Calculated properties

At the ωB97M-V/SMD//B3LYP-D4 with no outer waters level, the aqueous [FeBr(H2O)5]⁺ ion (spin quintet, in an octahedral ligand field) shows a Wiberg index for the iron–bromine bond of 0.34, a min. Fe–O(aqua) Wiberg bond order (WBO) of 0.13 and a max. WBI(Fe–OH2) of 0.15.